DFT results

DFT-PBE predicts that monoclinic SnPb2GeCl8 in P2/m, #10 has a mean Sn–neighbor distance (8 nearest neighbors) of 3.008 Å and a mean Ge–neighbor distance (8 nearest neighbors) of 2.920 Å. DFT (LDA) gives monoclinic PbSn3Pd8Ge4 in Cm, #8 a mean Sn–neighbor distance (8 nearest neighbors) of 2.822 Å and a mean Pb–neighbor distance (8 nearest neighbors) of 2.876 Å.